Simulation summary

Task: estimate the r2SCAN meta-GGA result for Ti₂Pb₃O₇ [Imm2].
Answer: formation energy -2.3 eV per atom

Task: estimate the DD-RSH-CAM with spin-orbit coupling result for Ge.
Answer: calculated excess of the least direct gap over the band gap by DD-RSH-CAM 0.12 eV

Q: What does isotropic Eliashberg theory in r2SCAN give for Mo₂BC [Cmcm]?
A: The superconducting temperature by isotropic Eliashberg theory in r2SCAN is 9.1 K.
As measured, it has a superconducting temperature of 5.4 K.

Task: estimate the r2SCAN meta-GGA result for Nb₂Cu₃O₈ [P-1].
Answer: gain of a non-collinear order over the lowest collinear one 0.0 meV per magnetic atom, gain of a non-collinear order with the crystal held 0.0 meV per magnetic atom, gain of a non-coplanar order over the lowest flat or collinear one 0.0 meV per magnetic atom, gain of the lowest order found, collinear or not, over the try's own 0.9 meV per magnetic atom, net moment per magnetic atom with spins free to turn 0.00 μB and magnetisation with spins free to turn 0.00 T

Q: What does Ziman's formula (on r2SCAN's electron-phonon coupling, with PBEsol's spin-orbit correction) give for SnTi₂C MAX phase (spin-orbit: if heavy)?
A: The rise of the phonon-limited resistivity with temperature at 300 K in r2SCAN, with any correction for spin-orbit coupling is 0.419 % per K.

Task: estimate the r2SCAN meta-GGA result for ZnY₅S₄ [I4/m].
Answer: density 4.84 g/cm³, energy above competing phases -2 meV/atom, cohesive energy 5.29 eV/atom and states at Fermi level 0.31 per eV per atom

Task: estimate the HSE06 hybrid DFT result for RuAsTe [P2₁/c].
Answer: lattice thermal conductivity along a at 300 K by the Boltzmann equation in HSE06 25.83 W/(m K), lattice thermal conductivity along b at 300 K by the Boltzmann equation in HSE06 27.01 W/(m K), lattice thermal conductivity along c at 300 K by the Boltzmann equation in HSE06 28.63 W/(m K), free path beyond which half of the heat is carried at 300 K by the Boltzmann equation in HSE06 101.6 nm, mean lattice thermal conductivity with one isotope of each element at 300 K by the Boltzmann equation in HSE06 29.34 W/(m K) and share of the heat-carrying phonons' scattering that is by four-phonon collisions at 300 K by the Boltzmann equation in HSE06 2.4 %

Task: estimate the r2SCAN meta-GGA result for Zn₃Ni₄Mn [I4/mmm].
Answer: ratio of the second-greatest to the greatest of the three principal plasma energies 0.74, share of sunlight that a flat surface absorbs 36 %, transmittance of daylight through a film 10 nm thick 26 %, plasmonic quality −ε1/ε2 at 633 nm 0.36, reflectance at 633 nm 61 % and contrast of the reflectance between polarisations at 633 nm 5 points

Task: estimate the strained cells' stresses (r2SCAN+rVV10) result for AlZn₂CuTe₄ [I-42m].
Answer: longitudinal modulus, as AMSET was given it 90 GPa

Task: estimate the r2SCAN meta-GGA result for Al₂ZnGeN₄ [Pmn2₁].
Answer: calculated band gap 3.5 eV

Q: What does r2SCAN meta-GGA give for Pd4Cu [I4/mmm]?
A: The volume is 14 Å³ per atom.

Task: estimate the r2SCAN+rVV10 result for a (0 1 0) slab of PtPdSrAs₂ [P2₁/c].
Answer: surface energy 0.9 J/m²